| formula | space group | functional | remark | result |
|---|---|---|---|---|
| CsHBr4 | C2/m | r²SCAN | - | density 3.76 g/cm³; energy above competing phases 11 meV/atom; cohesive energy 2.21 eV/atom |
| Sn3O4 | P21/c | r²SCAN with independent particles and HSE06's gap, where absorption reaches 1 per μm | by direct transitions alone, 0.38 eV above the indirect gap | photon energy at which absorption reaches 1 per μm 3.07 eV |
| BiSbI4Cl2 | C2/m | r²SCAN+D4 | - | net moment 0.0 μB per atom |
| Ga4Mg3Se9 | P-3m1 | r²SCAN+rVV10 | - | holes' distance to the next band at their edge 0.00 eV; electrons' least distance to the next band, among the states near their edge 0.16 eV; holes' least distance to the next band, among the states near their edge 0.00 eV; mean electron mass within the layers 0.13 mₑ |
| TlPd5P | P4/mmm | PBEsol | - | resistivity at 300 K of a square wire 8 nm wide 31.1 μΩ cm |
| alpha-Al2Ca3N4 | - | r²SCAN with independent particles and HSE06's gap, at long wavelengths | - | long-wave birefringence by independent particles 0.040; long-wave refractive index by independent particles 2.20 |
| RhScSb | F-43m | PBEsol | - | energy of formation -1.0 eV per atom |
| BiLiTe2 | R-3m | r²SCAN+D4 | - | net moment 0.0 μB per atom |
| PSCl | Cmce | r²SCAN+D4 | - | volume 29 Å³ per atom |
| NaAlS2 | R-3m | DD-r²SCANH | - | calculated band gap 4.4 eV |
| InOI | Cmcm | r²SCAN | - | mean electron mass 0.27 electron masses |
| Ru2GaAl2 | I4/mmm | phonons alone in PBEsol, at 300 K | - | mean free path of electrons at 300 K 17.0 nm |